Calculated properties

With DFT-HSE06, we obtain for a Cd_Ag center in intermetallic Sr2AgGa3Al4 (space group P-4m2) (site fraction 1/4) a substitutional energy of 0.15 eV.

Calculations on a S_N center (site 2 of 5) in In3Ga2N5 (indium gallium nitride) (space group Cm) (site fraction 1/15) with PET-OMat-S (machine-learned potential) yield a substitutional energy of 0.02 eV.

Calculations on Pb substituting for Al (5-fold site) in La2Ag2Al3 (space group C2/m) (1 in 12) with DFT-PBEsol yield a substitutional energy of 0.26 eV.

Calculations on a Ca_Y center in YP5 (yttrium phosphide) (space group P2_1/m) (site fraction 1/6) with WC (remark: doubtful: it includes the strain energy of another functional's geometry) yield a substitutional energy of 1.30 eV.

Calculations on a F_O center (site 1 of 2) in TaTi2O6 (tantalum titanium oxide) (space group P4_2/mnm) (site fraction 1/24) with SevenNet-0 (machine-learned potential) yield a substitutional energy of 0.18 eV.

With DFT (LDA), we obtain for a S_O center (next to 3 Ni) in Ni3ZnO7 (nickel zinc oxide) (space group R-3) (site fraction 1/28) (remark: doubtful: it includes the strain energy of another functional's geometry) a substitutional energy of 1.20 eV.

Calculations on Cu substituting for Mg in Sr2MgZn (space group R3m) (1 in 7) with DFT-r2SCAN yield a substitutional energy of -0.21 eV.

Calculations on Rb substituting for Cs (3-fold site) in Cs4In2S5 (space group P-1) (1 in 16) with MACE-MPA-0 (machine-learned potential) yield a substitutional energy of 0.09 eV.

Calculations on a Zr_V center in L10 VRh (site fraction 1/16) with DFT-PBEsol yield a substitutional energy of -0.39 eV.

With r2SCAN+SOC, we obtain for Sc substituting for Ti in MoSi2-type Ti2Pd (space group I4/mmm) (1 in 18) a substitutional energy of 0.15 eV.

Calculations on an In_Si center (site 2 of 3) in La2TiIr3Si4 (lanthanum titanium iridium silicide) (space group C222) (site fraction 1/12) with r2SCAN+SOC (remark: doubtful: it includes the strain energy of another functional's geometry) yield a substitutional energy of 1.57 eV.

With DFT-r2SCAN, we obtain for Fe substituting for Pt in orthorhombic PtSi (space group Pnma) (1 in 16) a substitutional energy of 0.70 eV.

With PET-MAD-S 1.6 (machine-learned potential), we obtain for a N_C center (site 5 of 6) in TiMo3Si2C6 (space group P3m1) (site fraction 1/24) a substitutional energy of -1.30 eV.

Calculations on an In_Hg center in RbHgSbSe3 (space group P2_1/c) (site fraction 1/4) with DFT-HSE06 (remark: doubtful: the k-mesh, or the interpolation on it, may be too coarse) yield a substitutional energy of 0.06 eV.

Calculations on a Re_Nb center in orthorhombic KNbO3 (site fraction 1/6) with DFT-r2SCAN (remark: doubtful) yield a substitutional energy of 4.92 eV.

Calculations on a Cd_Ga center (site 1 of 2) in In3Ga2AlN6 (indium gallium aluminum nitride) (space group R3) (site fraction 1/4) with SCAN+rVV10 (remark: doubtful: it includes the strain energy of another functional's geometry) yield a substitutional energy of 2.93 eV.